Relaxed structures from a DFT study of these cases:
- perovskite BaTiO3 with 1 Na for Ba and 1 Nb for Ti in 8 formula units; one quasi-random cell, stress-free
- perovskite NaNbO3; stress-free

They can include metastable forms, forms that only their symmetry keeps from distorting, and reference structures, such as a clean host or a free molecule. Many lattices were held, and may come from another functional. Learned potentials proposed many of the starting structures, and made any amorphous part.

A crystal, started in the perovskite structure (Ba7NaNbTi7O24), loosely relaxed in PBEsol with the lattice free:
{"group": "Cm", "cell": {"a": 11.274, "b": 11.259, "c": 7.99, "beta": 90.25}, "sites": [["Ba", "2a", 0.0043, 0, 0.9943], ["Ba", "2a", 0.0051, 0, 0.4998], ["Ba", "2a", 0.4991, 0, 0.4994], ["Ba", "4b", 0.2516, 0.2468, 0.4998], ["Ba", "4b", 0.252, 0.2467, 0.9939], ["Na", "2a", 0.0039, 0.5, 0.9724], ["Nb", "2a", 0.248, 0.5, 0.2427], ["O", "2a", 0.2458, 0.5, 0.0027], ["O", "2a", 0.2459, 0, 0.0059], ["O", "2a", 0.2467, 0.5, 0.5028], ["O", "2a", 0.2474, 0, 0.508], ["O", "4b", 0.1192, 0.1282, 0.2525], ["O", "4b", 0.1201, 0.3745, 0.7528], ["O", "4b", 0.1202, 0.1273, 0.7543], ["O", "4b", 0.1225, 0.3746, 0.2548], ["O", "4b", 0.3683, 0.3772, 0.7537], ["O", "4b", 0.37, 0.1246, 0.2548], ["O", "4b", 0.3706, 0.1238, 0.7534], ["O", "4b", 0.3712, 0.375, 0.252], ["O", "4b", 0.4965, 0.2492, 0.508], ["O", "4b", 0.4968, 0.25, 0.0072], ["Ti", "2a", 0.2569, 0.5, 0.7445], ["Ti", "2a", 0.2601, 0, 0.7449], ["Ti", "2a", 0.2625, 0, 0.2383], ["Ti", "4b", 0.0049, 0.249, 0.2367], ["Ti", "4b", 0.0083, 0.2539, 0.7419]]}

A crystal, started in the perovskite structure (Ba7NaNbTi7O24), relaxed in PBEsol with the lattice free:
{"group": "Cm", "cell": {"a": 11.293, "b": 11.268, "c": 7.969, "beta": 90.23}, "sites": [["Ba", "2a", 0.0042, 0.5, 0.4962], ["Ba", "2a", 0.4987, 0.5, 0.496], ["Ba", "2a", 0.4987, 0.5, 0.0032], ["Ba", "4b", 0.251, 0.253, 0.4969], ["Ba", "4b", 0.2515, 0.253, 0.0026], ["Na", "2a", 0.0203, 0.5, 0.9969], ["Nb", "2a", 0.2541, 0, 0.7525], ["O", "2a", 0.2439, 0, 0.0053], ["O", "2a", 0.2447, 0.5, 0.5088], ["O", "2a", 0.2448, 0.5, 0.0073], ["O", "2a", 0.2463, 0, 0.5057], ["O", "4b", 0.1187, 0.1276, 0.2545], ["O", "4b", 0.1188, 0.3731, 0.7562], ["O", "4b", 0.1194, 0.3738, 0.2547], ["O", "4b", 0.1215, 0.1252, 0.7556], ["O", "4b", 0.368, 0.3766, 0.2542], ["O", "4b", 0.3682, 0.1237, 0.2565], ["O", "4b", 0.3685, 0.3769, 0.756], ["O", "4b", 0.3706, 0.1255, 0.7548], ["O", "4b", 0.4959, 0.2494, 0.5111], ["O", "4b", 0.4959, 0.2512, 0.0068], ["Ti", "2a", 0.2538, 0.5, 0.2412], ["Ti", "2a", 0.2575, 0.5, 0.7461], ["Ti", "2a", 0.261, 0, 0.2462], ["Ti", "4b", 0.0064, 0.2553, 0.7458], ["Ti", "4b", 0.0073, 0.2523, 0.2394]]}

A crystal, started in the perovskite structure (Ba7NaNbTi7O24), relaxed in r2SCAN+rVV10 with the lattice free:
{"group": "Cm", "cell": {"a": 11.331, "b": 11.302, "c": 7.996, "beta": 90.26}, "sites": [["Ba", "2a", 0.004, 0.5, 0.4965], ["Ba", "2a", 0.4986, 0.5, 0.0033], ["Ba", "2a", 0.4986, 0.5, 0.4962], ["Ba", "4b", 0.2508, 0.2529, 0.4971], ["Ba", "4b", 0.2514, 0.2528, 0.0027], ["Na", "2a", 0.0223, 0.5, 0.9952], ["Nb", "2a", 0.2548, 0, 0.7526], ["O", "2a", 0.2441, 0.5, 0.0077], ["O", "2a", 0.2443, 0, 0.0055], ["O", "2a", 0.2446, 0.5, 0.5096], ["O", "2a", 0.2467, 0, 0.5064], ["O", "4b", 0.1182, 0.3732, 0.757], ["O", "4b", 0.1184, 0.1283, 0.2541], ["O", "4b", 0.1189, 0.374, 0.2538], ["O", "4b", 0.1217, 0.1255, 0.7557], ["O", "4b", 0.3675, 0.3769, 0.2539], ["O", "4b", 0.3681, 0.1233, 0.2561], ["O", "4b", 0.3682, 0.3773, 0.7561], ["O", "4b", 0.3707, 0.125, 0.7552], ["O", "4b", 0.496, 0.2505, 0.0071], ["O", "4b", 0.4961, 0.249, 0.5121], ["Ti", "2a", 0.2539, 0.5, 0.2404], ["Ti", "2a", 0.2576, 0.5, 0.746], ["Ti", "2a", 0.2617, 0, 0.2453], ["Ti", "4b", 0.0068, 0.2555, 0.746], ["Ti", "4b", 0.0076, 0.2528, 0.2385]]}

A crystal, started in the perovskite structure (Ba7NaNbTi7O24), relaxed in PBEsol with the lattice free:
{"group": "R3m", "cell": {"a": 11.264, "c": 13.84}, "sites": [["Ba", "3a", 0, 0, 0.5022], ["Ba", "9b", 0.004, 0.502, 0.4988], ["Ba", "9b", 0.1686, 0.3371, 0.3339], ["Na", "3a", 0, 0, 0.9825], ["Nb", "3a", 0, 0, 0.2486], ["O", "9b", 0.0822, 0.1645, 0.6737], ["O", "9b", 0.084, 0.1681, 0.1722], ["O", "9b", 0.1666, 0.0833, 0.3375], ["O", "9b", 0.1677, 0.0839, 0.8398], ["O", "18c", 0.0028, 0.2523, 0.0061], ["O", "18c", 0.0029, 0.2519, 0.5063], ["Ti", "3a", 0, 0, 0.7462], ["Ti", "9b", 0.0091, 0.5045, 0.7437], ["Ti", "9b", 0.1677, 0.3353, 0.5767]]}

A crystal, started in the perovskite structure (Ba7NaNbTi7O24), relaxed in r2SCAN+rVV10 with the lattice free:
{"group": "R3m", "cell": {"a": 11.298, "c": 13.887}, "sites": [["Ba", "3a", 0, 0, 0.5022], ["Ba", "9b", 0.0039, 0.5019, 0.499], ["Ba", "9b", 0.1685, 0.337, 0.334], ["Na", "3a", 0, 0, 0.9817], ["Nb", "3a", 0, 0, 0.2482], ["O", "9b", 0.082, 0.1641, 0.674], ["O", "9b", 0.0838, 0.1676, 0.172], ["O", "9b", 0.1669, 0.0834, 0.3371], ["O", "9b", 0.1675, 0.0838, 0.8404], ["O", "18c", 0.0032, 0.2518, 0.0062], ["O", "18c", 0.0035, 0.2524, 0.5064], ["Ti", "3a", 0, 0, 0.7461], ["Ti", "9b", 0.0097, 0.5049, 0.7433], ["Ti", "9b", 0.1679, 0.3358, 0.5765]]}

A crystal, started in the perovskite structure (Ba7NaNbTi7O24), relaxed in LDA with the lattice free:
{"group": "R3m", "cell": {"a": 11.158, "c": 13.689}, "sites": [["Ba", "3a", 0, 0, 0.503], ["Ba", "9b", 0.004, 0.502, 0.4993], ["Ba", "9b", 0.1686, 0.3373, 0.3346], ["Na", "3a", 0, 0, 0.9815], ["Nb", "3a", 0, 0, 0.2492], ["O", "9b", 0.0826, 0.1653, 0.6728], ["O", "9b", 0.0844, 0.1688, 0.1718], ["O", "9b", 0.1667, 0.0834, 0.3373], ["O", "9b", 0.1669, 0.0834, 0.8392], ["O", "18c", 0.0021, 0.2519, 0.0053], ["O", "18c", 0.0022, 0.2516, 0.5055], ["Ti", "3a", 0, 0, 0.7483], ["Ti", "9b", 0.0086, 0.5043, 0.745], ["Ti", "9b", 0.1675, 0.335, 0.5785]]}
